Formula	Case	Functional	Remark	Isotropic ¹⁷⁷Hf hyperfine coupling a [MHz]	Axial ¹⁷⁷Hf hyperfine coupling b (A∥ = a + 2b) [MHz]
ferroelectric orthorhombic HfO₂	complex of the O vacancy and substitutional Al on the Hf site, charge +2, spin 1/2, on the O site with 4 Hf at a mean 2.18 Å, about C1 symmetry, nucleus: Hf with 7 O at 2.05 to 2.28 Å, 3.7 Å from the atom with the most spin	r²SCAN on HSE06 geometries	the electron may be partly the host's own; the isotropic part lacks core polarization	-8.19	0.24